Simulation summary

formula & space group & case & functional & remark & result \\
\hline
(101)-oriented Sr$_2$GdO$_4$ surface & Pbam & terminated by O over O and Sr & DFT (r2SCAN) & - & m$_{loc}$ of the uppermost O sites 0.10 μB; m$_{loc}$ of the uppermost Gd sites 6.70 μB \\
(10$\bar{1}$1)-oriented HfTi$_6$Sn$_4$ surface & R$\bar{3}$m & terminated by a half layer of Hf over TiSn & DFT (r2SCAN) & - & mean tensile surface stress (τ$_{11}$ + τ$_{22}$)/2 0.3 N/m \\
Hf$_3$GeO$_8$ & P$\bar{4}$3m & oxygen-site vacancy (V$_{O}$), site 4e at 0.7 0.7 0.7, in the growth that favours it most & r²SCAN with HSE06 band edges & further charges may be stable & energy of defect formation with the Fermi level at the gap centre 1.67 eV \\
Ag$_2$CdSnSe$_2$S$_2$ & Fmm2 & fluorine substitutional on sulfur (F$_{S}$), in the growth that favours it most & r²SCAN+rVV10 with HSE06 band edges & - & energy of defect formation with the Fermi level at the gap centre 1.18 eV \\
Zr$_3$O$_3$N$_2$ & Cmcm & nickel substitutional on zirconium (Ni$_{Zr}$), site 4c at 0 0.19 0.25 & r²SCAN with HSE06 band edges & - & trap level E$_t$ − E$_v$ (0/+) 0.59 eV; trap depth E$_c$ − E$_t$ (0/+) 3.48 eV; trap level E$_t$ − E$_v$ (−/0) 0.89 eV; trap depth E$_c$ − E$_t$ (−/0) 3.19 eV; trap level E$_t$ − E$_v$ (2−/−) 1.64 eV; trap depth E$_c$ − E$_t$ (2−/−) 2.44 eV \\
(101)-oriented CaLaRh$_2$N$_2$ surface & P$\bar{4}$m2 & terminated by La over RhN$_2$ & DFT (r2SCAN) & - & workfunction 2.08 eV \\
(010)-oriented NaCaAsO$_4$ surface & Pnma & terminated by a half layer of Na over O, from the bulk band edges & DFT (r2SCAN) & - & CBM depth below vacuum 1.90 eV \\
pyrite-type magnesium ditelluride & Pa$\bar{3}$ & antimony substitutional on tellurium (Sb$_{Te}$), in the growth that favours it most & r²SCAN+rVV10 with HSE06 band edges & further charges may be stable & formation energy at the VBM for charge state 0 1.73 eV; formation energy at the VBM for charge state -1 2.15 eV \\
Sr2YOsO6 & P21/c & (10-1) surface, ending in O over O and O, from the bulk band edges & hybrid DFT (HSE06) & - & CBM depth below vacuum 3.14 eV \\
KCu$_2$NbSe$_4$ & Ama2 & copper antisite on the potassium site (Cu$_{K}$) & r²SCAN+rVV10 with HSE06 band edges & - & trap level E$_t$ − E$_v$ (−/0) 2.10 eV; trap depth E$_c$ − E$_t$ (−/0) 0.12 eV \\
(321)-oriented CsCl-type barium monotelluride surface & - & terminated by BaTe over BaTe & r²SCAN+rVV10 & - & surface energy 0.50 J/m2 \\
La$_6$Ni$_2$Pd & Immm & - & DFT (r2SCAN) & - & nearest-neighbour Ni–Ni distance 2.58 Å; minimum La–Ni interatomic distance 2.69 Å; minimum La–Pd interatomic distance 2.97 Å \\
Mg$_2$ZnSe$_2$S & Cmc2$_1$ & magnesium-site vacancy (V$_{Mg}$) & hybrid DFT (HSE06) & - & trap level E$_t$ − E$_v$ (0/2+) 1.03 eV; trap depth E$_c$ − E$_t$ (0/2+) 2.51 eV; trap level E$_t$ − E$_v$ (−/0) 1.21 eV; trap depth E$_c$ − E$_t$ (−/0) 2.32 eV; trap level E$_t$ − E$_v$ (2−/−) 1.48 eV; trap depth E$_c$ − E$_t$ (2−/−) 2.05 eV \\
CoMn4O8 & C2/m & - & r²SCAN+U & - & saturation magnetization 1.19 T \\
AgZnCr$_4$Se$_8$ & F$\bar{4}$3m & paired Ag-on-Zn and Zn-on-Ag antisites, charge: 0 & DFT (r2SCAN) & - & antisite pair formation energy (nearby sites) -0.20 eV \\
InV2O5 & Cmcm & (023) surface, ending in O over O, O, O, In and V2O & DFT (r2SCAN) & - & workfunction 4.29 eV \\